First-principles data

compound, space group, case, theory, result
monoclinic FeCo2AlC, "P2/m, #10", "Ni at the Fe position, site fraction 1/6", r2SCAN+rVV10, density of states N(E) averaged over approximately EF ± 0.4 eV 0.509 states/eV per atom; spin polarisation near the Fermi level -27.81 %; total spin magnetic moment of the cell 22.2 μ_B; largest single-site spin moment (m_max) 2.214 μ_B
B2 MnPd, Pm-3m, "Bi substituting for Mn, 1 in 16", PBEsol, density of states N(E) averaged over approximately EF ± 0.4 eV 0.617 states/eV per atom; spin polarisation near the Fermi level 0.09 %; total spin magnetic moment of the cell 3.578 μ_B; largest single-site spin moment (m_max) 3.908 μ_B
Ti4Ir3, P-1, "neutral Ir vacancy (site 3 of 3), 28-atom cell", r2SCAN, density of states N(E) averaged over approximately EF ± 0.4 eV 0.761 states/eV per atom
C15 TaV2, "Fd-3m, #227", "Pb at the vanadium position, site fraction 1/16", SG4, density of states N(E) averaged over approximately EF ± 0.4 eV 0.917 states/eV per atom